Simulation summary

DFT-r2SCAN gives BaCu(CO$_{3}$)F$_{2}$ (Pbcm) (at 300 K) an ω at 50% κ$_{ph}$ accumulation of 47 cm⁻¹ and an ω at 90% κ$_{ph}$ accumulation of 213 cm⁻¹.

DFT-r2SCAN predicts that SrMgO$_{2}$ (Pnma) (at 300 K) has an ω at 50% κ$_{ph}$ accumulation of 83 cm⁻¹ and an ω at 90% κ$_{ph}$ accumulation of 325 cm⁻¹.

r2SCAN+rVV10 predicts that CsHoS2 (R-3m) (at 600 K) has an ω at 50% κ$_{ph}$ accumulation of 48 cm⁻¹ and an ω at 90% κ$_{ph}$ accumulation of 109 cm⁻¹.

DFT-r2SCAN predicts that GdB$_{3}$O$_{6}$ (C2/c) (at 300 K) has an ω at 50% κ$_{ph}$ accumulation of 95 cm⁻¹ and an ω at 90% κ$_{ph}$ accumulation of 654 cm⁻¹.

DFT-r2SCAN gives CaIrO3-type NaZnF$_{3}$ (at 300 K) an ω at 50% κ$_{ph}$ accumulation of 82 cm⁻¹ and an ω at 90% κ$_{ph}$ accumulation of 275 cm⁻¹.

DFT-r2SCAN gives Ca$_{8}$N$_{4}$Se (F-43m) (at 300 K) an ω at 50% κ$_{ph}$ accumulation of 35 cm⁻¹ and an ω at 90% κ$_{ph}$ accumulation of 127 cm⁻¹.

DFT-r2SCAN predicts that LiBeBO$_{3}$ (P-1) (at 600 K) has an ω at 50% κ$_{ph}$ accumulation of 106 cm⁻¹ and an ω at 90% κ$_{ph}$ accumulation of 337 cm⁻¹.

r2SCAN+rVV10 predicts that mitrofanovite Pt3Te4 (R-3m) (at 300 K) has an ω at 50% κ$_{ph}$ accumulation of 50 cm⁻¹ and an ω at 90% κ$_{ph}$ accumulation of 89 cm⁻¹.

DFT-r2SCAN gives LiSr$_{4}$Si$_{4}$N$_{8}$F (P4nc) (at 600 K) an ω at 50% κ$_{ph}$ accumulation of 66 cm⁻¹ and an ω at 90% κ$_{ph}$ accumulation of 395 cm⁻¹.

DFT-r2SCAN gives Y$_{6}$IrO$_{12}$ (R-3) (at 300 K) an ω at 50% κ$_{ph}$ accumulation of 66 cm⁻¹ and an ω at 90% κ$_{ph}$ accumulation of 143 cm⁻¹.

DFT-r2SCAN predicts that TaSn$_{2}$ (Fddd) (at 300 K) has an ω at 50% κ$_{ph}$ accumulation of 36 cm⁻¹ and an ω at 90% κ$_{ph}$ accumulation of 132 cm⁻¹.

r2SCAN+rVV10 predicts that Ba$_{2}$Bi$_{2}$O$_{2}$Se$_{3}$ (C2/m) (at 300 K) has an ω at 50% κ$_{ph}$ accumulation of 40 cm⁻¹ and an ω at 90% κ$_{ph}$ accumulation of 301 cm⁻¹.